Computed values

AuAg14Zn in #38 by HSE06 -> DOS near EF (about ±0.4 eV) 0.216 states/eV per atom
Ca2ZrO4 in Pbam, (010) surface, 4.9 Å film by SCAN+rVV10 -> ionisation energy 5.07 eV
Cd2Zn3S4Se in #44, (100)-oriented surface, 3.9 Å thick film by HISS (remark: doubtful: it includes the strain energy of another functional's geometry) -> surface energy σ 0.36 J/m^2
Cu2InAlTe4 in I-4, (100) surface, 12.2 Å film by PBEsol -> electron affinity χ 3.81 eV
Sc2HfPd3Ge3 in Amm2, (010) surface, 11.6 Å film by HSE06 -> DOS near EF (about ±0.2 eV) 0.316 states/eV per atom
BaTa2O6 in #162 by PBEsol -> directionally averaged hole effective mass (harmonic mean) 1.057 m_e, Voigt–Reuss–Hill shear modulus 38.18 GPa, Young's modulus (Voigt–Reuss–Hill average) 101.1 GPa, elastic stiffness coefficient c11 220.2 GPa, elastic stiffness coefficient c12 118.6 GPa
MoSi2-type Ti2Pd in #139, Sc at the Ti position, 1 in every 18 substituted by SCAN+rVV10 -> DOS near EF (about ±0.4 eV) 0.703 states/eV per atom
CuAgGe2P2S2 in #6 by PBEsol -> DOS near EF (about ±0.4 eV) 0.151 states/eV per atom, formation energy referenced to the R3m phases of CuGePS and AgGePS 14.14 meV/atom